Simulation summary

With scalar-relativistic r2SCAN, we obtain for an isolated neutral N–Os atom pair (lowest electronic state found, unrestricted calculation) an expectation value of S² (0.5 Å apart) of 0.76, an expectation value of S² (0.6 Å apart) of 0.75, an expectation value of S² (0.7 Å apart) of 0.75, an expectation value of S² (0.8 Å apart) of 0.75, an expectation value of S² (0.9 Å apart) of 0.75 and an expectation value of S² (1 Å apart) of 0.75. With scalar-relativistic r2SCAN, we obtain for an isolated neutral Ne–I atom pair (lowest electronic state found, unrestricted calculation) an expectation value of S² (1.1 Å apart) of 0.76, an expectation value of S² (1.2 Å apart) of 0.76, an expectation value of S² (1.3 Å apart) of 0.75, an expectation value of S² (1.4 Å apart) of 0.75, an expectation value of S² (1.5 Å apart) of 0.75 and an expectation value of S² (1.6 Å apart) of 0.75. Calculations on an isolated pair of neutral Ag and Pt atoms (lowest electronic state found, spin-unrestricted) with scalar-relativistic r2SCAN yield an expectation value of S² (0.4 Å apart) of 3.76, an expectation value of S² (0.45 Å apart) of 1.76, an expectation value of S² (0.5 Å apart) of 1.52, an expectation value of S² (0.6 Å apart) of 0.76, an expectation value of S² (0.7 Å apart) of 0.76 and an expectation value of S² (0.8 Å apart) of 0.76. With scalar-relativistic r2SCAN, we obtain for an isolated neutral Ti–Ru atom pair (lowest electronic state found, unrestricted calculation) an expectation value of S² (0.25 Å apart) of 0.00, an expectation value of S² (0.3 Å apart) of 2.01, an expectation value of S² (0.35 Å apart) of 2.01, an expectation value of S² (0.4 Å apart) of 2.01, an expectation value of S² (0.45 Å apart) of 1.01 and an expectation value of S² (0.5 Å apart) of 1.01. With scalar-relativistic r2SCAN, we obtain for an isolated neutral Kr–Ru atom pair (lowest electronic state found, unrestricted calculation) an expectation value of S² (0.3 Å apart) of 1.00, an expectation value of S² (0.4 Å apart) of 2.00, an expectation value of S² (0.45 Å apart) of 0.00, an expectation value of S² (0.5 Å apart) of 0.00, an expectation value of S² (0.6 Å apart) of 0.00 and an expectation value of S² (0.7 Å apart) of 0.00. With scalar-relativistic r2SCAN, we obtain for an isolated neutral H–In atom pair (lowest electronic state found, unrestricted calculation) an expectation value of S² (1.2 Å apart) of 0.00, an expectation value of S² (1.3 Å apart) of 0.00 and an expectation value of S² (1.4 Å apart) of 0.00. With scalar-relativistic r2SCAN, we obtain for an isolated pair of neutral He and Se atoms (lowest electronic state found, spin-unrestricted) an expectation value of S² (2.2 Å apart) of 2.01, an expectation value of S² (2.4 Å apart) of 2.01, an expectation value of S² (2.6 Å apart) of 2.01 and an expectation value of S² (2.8 Å apart) of 2.01. Calculations on an isolated pair of neutral Mg and W atoms (lowest electronic state found, spin-unrestricted) with scalar-relativistic r2SCAN yield an expectation value of S² (0.6 Å apart) of 2.28, an expectation value of S² (0.7 Å apart) of 2.17, an expectation value of S² (0.8 Å apart) of 2.10, an expectation value of S² (0.9 Å apart) of 2.01, an expectation value of S² (1 Å apart) of 2.02 and an expectation value of S² (1.1 Å apart) of 2.11. Calculations on an isolated pair of neutral Rb and Tc atoms (lowest electronic state found, spin-unrestricted) with scalar-relativistic r2SCAN yield an expectation value of S² (0.3 Å apart) of 1.00, an expectation value of S² (0.4 Å apart) of 2.00, an expectation value of S² (0.45 Å apart) of 0.00, an expectation value of S² (0.5 Å apart) of 0.00, an expectation value of S² (0.6 Å apart) of 0.00 and an expectation value of S² (0.7 Å apart) of 0.00. With scalar-relativistic r2SCAN, we obtain for an isolated pair of neutral N and Hf atoms (lowest electronic state found, spin-unrestricted) an expectation value of S² (0.2 Å apart) of 0.75, an expectation value of S² (0.25 Å apart) of 0.75, an expectation value of S² (0.3 Å apart) of 0.75, an expectation value of S² (0.35 Å apart) of 0.75, an expectation value of S² (0.4 Å apart) of 0.75 and an expectation value of S² (0.45 Å apart) of 3.76. Calculations on an isolated neutral H–Ne atom pair (lowest electronic state found, unrestricted calculation) with scalar-relativistic r2SCAN yield an expectation value of S² (0.6 Å apart) of 0.75, an expectation value of S² (0.7 Å apart) of 0.75, an expectation value of S² (0.8 Å apart) of 0.75, an expectation value of S² (0.9 Å apart) of 0.75, an expectation value of S² (1 Å apart) of 0.75 and an expectation value of S² (1.1 Å apart) of 0.75. With scalar-relativistic r2SCAN, we obtain for an isolated neutral Rh–Sb atom pair (lowest electronic state found, unrestricted calculation) an expectation value of S² (0.8 Å apart) of 2.01, an expectation value of S² (0.9 Å apart) of 2.01, an expectation value of S² (1 Å apart) of 2.01, an expectation value of S² (1.1 Å apart) of 2.01, an expectation value of S² (1.2 Å apart) of 2.05 and an expectation value of S² (1.3 Å apart) of 2.07. With scalar-relativistic r2SCAN, we obtain for an isolated neutral V–Y atom pair (lowest electronic state found, unrestricted calculation) an expectation value of S² (1.2 Å apart) of 1.00, an expectation value of S² (1.3 Å apart) of 1.00, an expectation value of S² (1.4 Å apart) of 1.00, an expectation value of S² (1.5 Å apart) of 1.00, an expectation value of S² (1.6 Å apart) of 1.00 and an expectation value of S² (1.8 Å apart) of 2.06. Calculations on a neutral Zn atom interacting with a second neutral Zn atom in vacuum (lowest electronic state found, unrestricted calculation) with scalar-relativistic r2SCAN yield an expectation value of S² (2 Å apart) of 0.00, an expectation value of S² (2.2 Å apart) of 0.00, an expectation value of S² (2.4 Å apart) of 0.00, an expectation value of S² (2.6 Å apart) of 0.00 and an expectation value of S² (2.8 Å apart) of 0.00. Calculations on an isolated neutral Ar–Pb atom pair (lowest electronic state found, unrestricted calculation) with scalar-relativistic r2SCAN yield an expectation value of S² (0.3 Å apart) of 0.00, an expectation value of S² (0.35 Å apart) of 0.00, an expectation value of S² (0.4 Å apart) of 0.00, an expectation value of S² (0.45 Å apart) of 0.00, an expectation value of S² (0.5 Å apart) of 6.01 and an expectation value of S² (0.6 Å apart) of 6.00. Calculations on an isolated neutral Si–Lu atom pair (lowest electronic state found, unrestricted calculation) with scalar-relativistic r2SCAN yield an expectation value of S² (1.2 Å apart) of 0.76, an expectation value of S² (1.3 Å apart) of 0.76, an expectation value of S² (1.4 Å apart) of 0.76, an expectation value of S² (1.5 Å apart) of 0.76, an expectation value of S² (1.6 Å apart) of 0.76 and an expectation value of S² (1.8 Å apart) of 0.77. With scalar-relativistic r2SCAN, we obtain for a neutral Hg atom interacting with a second neutral Hg atom in vacuum (lowest electronic state found, unrestricted calculation) an expectation value of S² (0.45 Å apart) of 2.01, an expectation value of S² (0.5 Å apart) of 1.00, an expectation value of S² (0.6 Å apart) of 2.01, an expectation value of S² (0.7 Å apart) of 2.01, an expectation value of S² (0.8 Å apart) of 2.01 and an expectation value of S² (0.9 Å apart) of 2.01. With scalar-relativistic r2SCAN, we obtain for an isolated neutral C–Ir atom pair (lowest electronic state found, unrestricted calculation) an expectation value of S² (0.5 Å apart) of 0.76, an expectation value of S² (0.6 Å apart) of 0.76, an expectation value of S² (0.7 Å apart) of 0.75, an expectation value of S² (0.8 Å apart) of 0.75, an expectation value of S² (0.9 Å apart) of 0.75 and an expectation value of S² (1 Å apart) of 0.75. With scalar-relativistic r2SCAN, we obtain for an isolated neutral Sr–Rh atom pair (lowest electronic state found, unrestricted calculation) an expectation value of S² (0.7 Å apart) of 0.75, an expectation value of S² (0.8 Å apart) of 0.76, an expectation value of S² (0.9 Å apart) of 0.76, an expectation value of S² (1 Å apart) of 0.75, an expectation value of S² (1.1 Å apart) of 0.75 and an expectation value of S² (1.2 Å apart) of 0.75. Calculations on an isolated neutral Se–Y atom pair (lowest electronic state found, unrestricted calculation) with scalar-relativistic r2SCAN yield an expectation value of S² (0.3 Å apart) of 0.76, an expectation value of S² (0.35 Å apart) of 0.75, an expectation value of S² (0.4 Å apart) of 0.75, an expectation value of S² (0.45 Å apart) of 0.75, an expectation value of S² (0.5 Å apart) of 0.75 and an expectation value of S² (0.6 Å apart) of 0.75. With scalar-relativistic r2SCAN, we obtain for an isolated pair of neutral Sc and Se atoms (lowest electronic state found, spin-unrestricted) an expectation value of S² (0.25 Å apart) of 0.75, an expectation value of S² (0.3 Å apart) of 0.76, an expectation value of S² (0.35 Å apart) of 0.76, an expectation value of S² (0.4 Å apart) of 0.75, an expectation value of S² (0.45 Å apart) of 0.75 and an expectation value of S² (0.5 Å apart) of 0.76. Calculations on an isolated neutral Cr–Xe atom pair (lowest electronic state found, unrestricted calculation) with scalar-relativistic r2SCAN yield an expectation value of S² (1.3 Å apart) of 6.02, an expectation value of S² (1.4 Å apart) of 6.02, an expectation value of S² (1.5 Å apart) of 6.02, an expectation value of S² (1.6 Å apart) of 6.03, an expectation value of S² (1.8 Å apart) of 6.12 and an expectation value of S² (2 Å apart) of 12.01. With scalar-relativistic r2SCAN, we obtain for an isolated neutral P–Ag atom pair (lowest electronic state found, unrestricted calculation) an expectation value of S² (0.6 Å apart) of 0.00, an expectation value of S² (0.7 Å apart) of 0.00, an expectation value of S² (0.8 Å apart) of 2.01, an expectation value of S² (0.9 Å apart) of 2.01, an expectation value of S² (1 Å apart) of 2.01 and an expectation value of S² (1.1 Å apart) of 2.01. With scalar-relativistic r2SCAN, we obtain for an isolated neutral Li–Ti atom pair (lowest electronic state found, unrestricted calculation) an expectation value of S² (0.7 Å apart) of 0.76, an expectation value of S² (0.8 Å apart) of 0.76, an expectation value of S² (0.9 Å apart) of 0.76, an expectation value of S² (1 Å apart) of 0.78, an expectation value of S² (1.1 Å apart) of 3.78 and an expectation value of S² (1.2 Å apart) of 3.79. With scalar-relativistic r2SCAN, we obtain for an isolated pair of neutral F and S atoms (lowest electronic state found, spin-unrestricted) an expectation value of S² (1.4 Å apart) of 0.76. Calculations on an isolated neutral Be–Tl atom pair (lowest electronic state found, unrestricted calculation) with scalar-relativistic r2SCAN yield an expectation value of S² (1.6 Å apart) of 3.76, an expectation value of S² (1.8 Å apart) of 3.76, an expectation value of S² (2 Å apart) of 0.83, an expectation value of S² (2.2 Å apart) of 0.83 and an expectation value of S² (2.4 Å apart) of 0.82. Calculations on an isolated pair of neutral Pd and Ag atoms (lowest electronic state found, spin-unrestricted) with scalar-relativistic r2SCAN yield an expectation value of S² (0.8 Å apart) of 0.76, an expectation value of S² (0.9 Å apart) of 0.76, an expectation value of S² (1 Å apart) of 8.76, an expectation value of S² (1.1 Å apart) of 8.76, an expectation value of S² (1.2 Å apart) of 1.38 and an expectation value of S² (1.3 Å apart) of 0.78. With scalar-relativistic r2SCAN, we obtain for an isolated neutral K–Ba atom pair (lowest electronic state found, unrestricted calculation) an expectation value of S² (1.2 Å apart) of 3.79, an expectation value of S² (1.3 Å apart) of 3.76, an expectation value of S² (1.4 Å apart) of 3.76, an expectation value of S² (1.5 Å apart) of 0.76, an expectation value of S² (1.6 Å apart) of 0.76 and an expectation value of S² (1.8 Å apart) of 0.76. Calculations on an isolated pair of neutral Ga and Rh atoms (lowest electronic state found, spin-unrestricted) with scalar-relativistic r2SCAN yield an expectation value of S² (0.3 Å apart) of 1.00, an expectation value of S² (0.35 Å apart) of 2.01, an expectation value of S² (0.4 Å apart) of 2.01, an expectation value of S² (0.45 Å apart) of 2.05, an expectation value of S² (0.5 Å apart) of 0.00 and an expectation value of S² (0.6 Å apart) of 0.00. With scalar-relativistic r2SCAN, we obtain for an isolated neutral Cr–Rh atom pair (lowest electronic state found, unrestricted calculation) an expectation value of S² (0.6 Å apart) of 3.80, an expectation value of S² (0.7 Å apart) of 3.78, an expectation value of S² (0.8 Å apart) of 3.80, an expectation value of S² (0.9 Å apart) of 3.82, an expectation value of S² (1 Å apart) of 3.79 and an expectation value of S² (1.1 Å apart) of 3.83. Calculations on an isolated pair of neutral Li and Kr atoms (lowest electronic state found, spin-unrestricted) with scalar-relativistic r2SCAN yield an expectation value of S² (0.1 Å apart) of 0.76, an expectation value of S² (0.125 Å apart) of 0.76, an expectation value of S² (0.15 Å apart) of 0.76, an expectation value of S² (0.2 Å apart) of 0.76, an expectation value of S² (0.25 Å apart) of 0.76 and an expectation value of S² (0.3 Å apart) of 0.76. Calculations on an isolated pair of neutral Cd atoms (lowest electronic state found, spin-unrestricted) with scalar-relativistic r2SCAN yield an expectation value of S² (1.4 Å apart) of 2.01, an expectation value of S² (1.5 Å apart) of 2.01, an expectation value of S² (1.6 Å apart) of 0.00, an expectation value of S² (1.8 Å apart) of 0.00, an expectation value of S² (2 Å apart) of 0.00 and an expectation value of S² (2.2 Å apart) of 0.00.